DFT results

When Nb2WCN2 (Pm, monoclinic) is calculated with HSE06, the density of states within about 0.4 eV of the Fermi level is 0.105 states/eV per atom.

We ran PBEsol on KAgRbIrH6 (F-43m, cubic) and found that its calculated smallest direct gap is 2.720 eV.